Calculated properties

r2SCAN+SOC predicts that La2AuZnAg2 in Cm has a D(E) averaged from about 0.4 eV below to about 0.4 eV above E_F of 0.687 states/eV per atom.
r2SCAN meta-GGA gives MgCoGa in I4mm a D(E) averaged from about 0.2 eV below to about 0.2 eV above E_F of 0.446 states/eV per atom, a mean magnitude of the group velocity on the Fermi surface of 4.604 10⁵ m/s, a spin polarization near E_F of -8.87 %, a Hill-averaged shear modulus G_H of 60.28 GPa, a Young's modulus (Voigt–Reuss–Hill average) of 146.3 GPa and a stiffness matrix element C11 of 149.2 GPa.
mBJ predicts that LuSb2O4Cl in P4/mmm has a harmonic average of the effective mass of holes over crystal directions of 0.904 m_0.
r2SCAN meta-GGA gives Cr8AlIn in P-1 (remark: not the ground state; doubtful) an enthalpy of formation of 0.32 eV per atom.
DFT (PBEsol) gives Mg3Ti2 in R-3m a D(E) averaged from about 0.2 eV below to about 0.2 eV above E_F of 0.743 states/eV per atom, a Hill-averaged shear modulus G_H of 22.89 GPa, a Young's modulus (Voigt–Reuss–Hill average) of 61.03 GPa, a stiffness matrix element C11 of 128.6 GPa, a stiffness matrix element C12 of 47.14 GPa and a stiffness matrix element C13 of 15.72 GPa.
rSCAN predicts that ZnAlPSe in R3m has an average electron effective mass of 0.36 m_0.
r2SCAN+SOC gives Sr4TeSI2 in P2/m a mean atomic volume of 34.7 Å3/atom.
HISS predicts that TaW3Mo4 in Pmmm (biaxially strained by -0.75% in the (100) plane) has a computed electronic band gap of 0.00 eV.
rVV10 predicts that Ge3S5Se in Cm has a Hill-averaged shear modulus G_H of 21.34 GPa, a Young's modulus (Voigt–Reuss–Hill average) of 54.37 GPa and a ν_H of 0.274.
HSE06 hybrid DFT predicts that Al2O3 in R3m (cell parameters taken from Ga2O3) has a computed min. direct gap of 4.858 eV. In experiments on unstrained Al2O3 (α, R-3c), the band gap is 8.8 eV (direct).
HSE06 hybrid DFT predicts that Au5In in P-6m2 has a D(E) averaged from about 0.2 eV below to about 0.2 eV above E_F of 0.245 states/eV per atom.
GAM predicts that RbBe4As3 in P4/mmm (remark: without LO-TO splitting) has a highest phonon wavenumber at q = 0 (without LO–TO splitting) of 548 cm^-1.